formula  symmetry  case  functional  WF [eV]
Fe$_{2}$Be  I4/mcm  (310) surface  DFT-r2SCAN  4.31
Ta4GaC3  P63/mmc  (10-12) surface  DFT-r2SCAN  3.81
BaCu$_{4}$S$_{4}$  I4/m  (100) surface  DFT-r2SCAN  3.84
YPt2B  P6222  (11-20) surface  DFT-r2SCAN  3.97
NiRh$_{4}$Si$_{2}$  R-3m  (01-18) surface  DFT-r2SCAN  4.81
SrZnSn$_{2}$  P2$_{1}$/m  (111) surface  DFT-r2SCAN  3.80
YCo$_{3}$Ni$_{2}$  P6/mmm  (11-20) surface  DFT-r2SCAN  3.88
MAB phase Mn2AlB2  Cmmm  (061) surface  DFT-r2SCAN  4.39
LaTh$_{2}$Si$_{6}$  I4$_{1}$/amd  (116) surface  DFT-r2SCAN  3.81
Zr$_{3}$S  Cmcm  (021) surface  DFT-r2SCAN  3.68
TbPt3Zn2  P63/mmc  (10-12) surface  DFT-r2SCAN  3.65
Lu$_{2}$FeAl$_{3}$  R-3m  (11-23) surface  DFT-r2SCAN  3.76
Hf2MoSi2  P4/mbm  (301) surface  DFT-r2SCAN  4.24
Mn4Al11  P-1  (01-1) surface  DFT-r2SCAN  4.36
Co$_{3}$Al$_{2}$Sn$_{2}$  Immm  (101) surface  DFT-r2SCAN  4.67
TiCr$_{2}$Ni$_{9}$  I4/mmm  (116) surface  DFT-r2SCAN  4.81
ErMn$_{2}$Ge$_{2}$  I4/mmm  (112) surface  DFT-r2SCAN  4.23
Fe$_{3}$Rh  P4/mmm  (110) surface  DFT-r2SCAN  4.74
YPd2B  P6222  (11-20) surface  DFT-r2SCAN  3.74
TiP$_{2}$  Pnma  (011) surface  DFT-r2SCAN  4.93
TaFePd6  P4/mmm  (201) surface  DFT-r2SCAN  4.93
V$_{8}$Co  I4/mmm  (001) surface  DFT-r2SCAN  3.69
Fe$_{13}$Ge$_{2}$  P-1  (023) surface  DFT-PBEsol  4.92
TiTa5C6  C2/m  (10-1) surface  DFT-r2SCAN  3.53